DFT results

## Zr6MnTe2 [P-62m], (10-10)-plane biaxial strain: -3%
PET-OMat-S (machine-learned potential) results
mean atomic volume: 20.7 Å³ per atom

## Sc2GaN3 [C2/m]
GGA-PBEsol results
mean atomic volume: 10.7 Å³ per atom

## Sn3PbO4 [Cm]
DFT-LDA results
mean atomic volume: 16.6 Å³ per atom

## FePtCo6 [P4/mmm]
GGA-PBEsol results
mean atomic volume: 11.2 Å³ per atom